DFT results

At the rev-vdW-DF2 level, an ordered monolayer of the phosphonic acid C8H19O3P (R-PO(OH)2 → RPO3H* + H*, R = octyl, H* on a surface anion) on clean (1-102) facet of α-phase Al2O3 (Γ = 2.74 molecules nm⁻², 2/cell) (remark: this kind of calculation missed its lab check; protons moved, so the layer isn't quite the equation's product) shows a monolayer thickness (from the uncoated surface's top atom to the molecules', not counting H) of 7.9 Å. At the rev-vdW-DF2 level, an ordered monolayer of the carboxylic acid C8H8O2 (R-COOH → RCOO* + H*, R = benzyl, H* on a surface anion) on bare rutile SnO2(110) (2.33 molecules per nm², 1 per cell) (remark: this kind of calculation missed its lab check; sensitive to the slab's thickness) shows a monolayer thickness (from the uncoated surface's top atom to the molecules', not counting H) of 4.1 Å. At the rev-vdW-DF2 level, an ordered monolayer of the alkyne C12H5F17 (R-C≡CH → RCC* + ½ H2, R = 1H,1H,2H,2H-perfluorodecyl) on pristine (0001) facet of Co (Γ = 3.81 molecules nm⁻², 2/cell) (remark: this kind of calculation missed its lab check) shows a monolayer thickness (from the uncoated surface's top atom to the molecules', not counting H) of 14.3 Å. According to rev-vdW-DF2, an ordered monolayer of C6H6O (R-OH → RO* + H*, R = phenyl, H* on a surface anion) on adsorbate-free anatase TiO2(101) (Γ = 5.17 molecules nm⁻², 2/cell) (remark: this kind of calculation missed its lab check) has a monolayer thickness (from the uncoated surface's top atom to the molecules', not counting H) of 5.2 Å. According to rev-vdW-DF2, an ordered monolayer of the phosphonic acid C11H25O4P (R-PO(OH)2 → RPO3H* + H*, R = 11-hydroxyundecyl, H* on a surface anion) on clean AlN(10-10) surface (Γ = 4.32 molecules nm⁻², 2/cell) (remark: this kind of calculation missed its lab check; protons moved, so the layer isn't quite the equation's product; the molecules pull a cation off the surface, and may etch it) has a monolayer thickness (from the uncoated surface's top atom to the molecules', not counting H) of 14.3 Å. According to rev-vdW-DF2, an ordered monolayer of the carboxylic acid C11H5F17O2 (R-COOH → RCOO* + ½ H2, R = 1H,1H,2H,2H-perfluorodecyl) on clean ZrN(100) surface (Γ = 3.18 molecules nm⁻², 2/cell) (remark: this kind of calculation missed its lab check) has a monolayer thickness (from the uncoated surface's top atom to the molecules', not counting H) of 13.9 Å. At the rev-vdW-DF2 level, an ordered monolayer of the carboxylic acid C3H6O2 (R-COOH → RCOO* + ½ H2, R = ethyl) on bare Pt(111) (5 molecules per nm², 1 per cell) (remark: this kind of calculation missed its lab check) shows a monolayer thickness (from the uncoated surface's top atom to the molecules', not counting H) of 4.3 Å.